Calculated properties

Compound	Symmetry	Case	Functional	d(N–Ge) at the defect [Å]	Total magnetic moment (spin contribution) [Bohr magnetons]
hexagonal lanthanum sesquioxide	P-3m1	N replacing O complexed with Ge replacing La, charge state 0, 4-coordinated O site, C1 but close to Cs symmetry	DFT (r2SCAN)	1.794	0